First-principles data

GGA-PBEsol predicts that a (10-10) slab of MgSe2Zr (P63/mmc) (thickness t = 9.6 Å) has a surface energy of 1.1 J/m².
GGA-PBEsol gives a (110) slab of Al2Ru5Ta2Ti (P4/mmm) (thickness t = 8.7 Å) a surface energy of 2.6 J/m².
HSE06 gives a (10-10) slab of Ge2La3PdSn3 (P-62m) (thickness t = 19.8 Å) (remark: doubtful: it includes the strain energy of another functional's geometry) a surface energy of 0.6 J/m².
GGA-PBEsol predicts that a (110) slab of Ga2LaSc (Fm-3m) (thickness t = 10.0 Å) has a surface energy of 1.1 J/m².
LDA gives the (11-20) surface of CrAlF6 (R-3) (5.0 Å film) (remark: doubtful: it includes the strain energy of another functional's geometry) a surface energy of 1.1 J/m².
r²SCAN gives a (110) slab of S4SnY5 (I4/m) (thickness t = 12.5 Å) a surface energy of 0.9 J/m².
GGA-PBEsol gives the (010) surface of MgYRh (Pnma) (8.1 Å film) a surface energy of 1.3 J/m².
GGA-PBEsol predicts that a (001) slab of Ag3InLa3 (P-1) (thickness t = 14.6 Å) has a surface energy of 0.9 J/m².
PET-MAD-S 1.6 (machine-learned potential) predicts that a (11-20) slab of As2C2Nb3Ti (P3m1) (thickness t = 8.2 Å) has a surface energy of 2.4 J/m².
SevenNet-l3i5 (machine-learned potential) predicts that a (101) slab of Br2Cl4PdTl2 (I4/mmm) (thickness t = 11.3 Å) has a surface energy of 0.0 J/m².
HISS predicts that the (100) surface of Fe3Al (I4/mmm) (6.0 Å film) (remark: doubtful: it includes the strain energy of another functional's geometry) has a surface energy of 1.6 J/m².
HISS predicts that a (11-20) slab of O3-type NaS2Ti (thickness t = 13.9 Å) (remark: doubtful: it includes the strain energy of another functional's geometry) has a surface energy of 0.2 J/m².
HSE12s+SOC gives the (100) surface of BaRh2GeP (I4mm) (6.0 Å film) (remark: doubtful: it includes the strain energy of another functional's geometry) a surface energy of 1.2 J/m².
vdW-DF predicts that a (100) slab of Ir2LaMg4 (P42/mnm) (thickness t = 8.4 Å) (remark: doubtful: it includes the strain energy of another functional's geometry) has a surface energy of 1.4 J/m².
r2SCAN+D3(BJ)-ATM predicts that a (001) slab of O2RbSb (C2/c) (thickness t = 7.0 Å) has a surface energy of 0.4 J/m².
GGA-PBEsol gives a (100) slab of CdHg2Te3 (I-4m2) (thickness t = 6.9 Å) a surface energy of 0.2 J/m².